DFT results

compound; space group; system; functional; remark; valence band maximum below the vacuum level [eV]
orthorhombic Ge₄SSe₃; Cmc2₁; two-dimensional crystal, layer count 1; rev-vdW-DF2; -; 4.75
orthorhombic Cd₂SnO₄; Pbam; (110) face, slab thickness = 9.7 Å; HSE06; -; 5.82
triclinic Cd₃Hg₂STe₄; P1; (010) face, slab thickness = 9.0 Å; HSE06; -; 5.72
Mo₂SSe₂Te; -; P at the Se position (site 2 of 2) in a sheet, substitution level 1/12; HISS; doubtful; 5.47
tetragonal NaMg₂InSe₄; I4̄2m; (100) face, slab thickness = 9.4 Å; HISS; -; 6.38
Zn₂Ge₃O₈; -; (100) surface slab, ~10 Å thick, indexed on the ordered crystal's axes, outermost Zn replaced by Cd; HSE12s; -; 5.99
In3GaP2Sb2; R3m; (11-20) surface, 10.8 Å film; HSE06; -; 5.16
orthorhombic Ag₃AsS₄; Pmn2₁; (100) face, slab thickness = 7.7 Å; PBEsol; -; 5.79